Simulation summary

compound	space group	system	functional	remark	result
LiNbO3-type zinc tin trioxide	R3c	silver replacing tin, 1 in 8	hybrid DFT (HSE06)	-	total magnetic moment per cell 1 μ_B; highest spin moment of any atom 0.471 μ_B
SrV2O5	P21/m	neutral O vacancy (next to 3 V), 32-atom cell	r2SCAN+D3(BJ)-ATM	-	total magnetic moment per cell 0.000 μ_B; highest spin moment of any atom 0.786 μ_B
In3Al4N7	Imm2	C substituting for N (next to 3 Al and 1 In), 1 in 14	SOGGA11-X	-	total magnetic moment per cell 1 μ_B
B4PAsSb2	I-42m	neutral vacancy on the antimony sublattice, 32-atom cell	DFT-PBEsol	-	total magnetic moment per cell 0.999 μ_B; highest spin moment of any atom 0.090 μ_B
rutile germanium oxide	P4_2/mnm	ruthenium replacing germanium, 1 in 16	DFT (r2SCAN)	-	total magnetic moment per cell 2 μ_B
ordered Mg0.75Cd0.25Se	P-43m	antimony replacing selenium, 1 in 16	r2SCAN-L	-	total magnetic moment per cell 0.999 μ_B; highest spin moment of any atom 0.250 μ_B
vanadium manganese selenide VMn2Se3	Pm	chromium replacing manganese (8-fold site), 1 in 8	r2SCAN+rVV10	-	total magnetic moment per cell 1 μ_B; highest spin moment of any atom 4.038 μ_B
hexagonal dilithium peroxide	P6_3/mmc	arsenic replacing oxygen, 25% As	DFT (r2SCAN)	doubtful: the moment doesn't fit the electron count, so bands are partly filled on this k-mesh	total magnetic moment per cell 0.876 μ_B; highest spin moment of any atom 0.456 μ_B
CaTiGeO5	C2/c	indium replacing titanium, 1 in 4	DFT (r2SCAN)	-	total magnetic moment per cell 1 μ_B; highest spin moment of any atom 0.283 μ_B
ordered Ga0.4Al0.6N	R3m	neutral vacancy on the nitrogen sublattice (site 1 of 5), 40-atom cell	MVS	doubtful	total magnetic moment per cell 0.122 μ_B; highest spin moment of any atom 0.009 μ_B
antiferrodistortive strontium titanium oxide	-	tungsten replacing strontium, 1 in 8	DFT-PBEsol	-	total magnetic moment per cell 3.96 μ_B
L12 PtCu3	-	vanadium replacing platinum, 1 in 8	HSE12s	doubtful	total magnetic moment per cell 3.522 μ_B
Zr2TiGeO8	P2	bismuth replacing germanium, 1 in 4	DFT (r2SCAN)	-	total magnetic moment per cell 1 μ_B; highest spin moment of any atom 0.153 μ_B
In2Si2O7	Fd-3m	Re substituting for In, 1 in 8	r2SCAN+rVV10	-	total magnetic moment per cell 0.000 μ_B; highest spin moment of any atom 0.000 μ_B
MgMnO2	C2/m	neutral Li interstitial, 32-atom cell	r2SCAN+rVV10	doubtful: the moment doesn't fit the electron count, so bands are partly filled on this k-mesh	total magnetic moment per cell 0.805 μ_B; highest spin moment of any atom 4.340 μ_B
CsCrP2S7	C2	nitrogen replacing sulfur (site 4 of 4), 1 in 28	DFT (LDA)	-	total magnetic moment per cell 11 μ_B; highest spin moment of any atom 3.124 μ_B